Calculated properties

formula & symmetry & method & remark & result \\
\hline
KS$_3$SiTl & C2/m, monoclinic & r2SCAN+rVV10 & - & atomic volume 26.4 Å3/atom \\
C$_3$Cr$_2$Sm$_2$ & C2/m, monoclinic & DFT (r2SCAN) & - & Fermi-level density of states 0.49 per eV per atom \\
CrN$_2$Th & P4/mmm, tetragonal & DFT (r2SCAN) & - & calculated band gap E$_g$ 0.00 eV \\
Br$_3$Nd$_2$ & C2/m, monoclinic & r2SCAN+rVV10 & 4f levels left out & calculated band gap E$_g$ 0.53 eV \\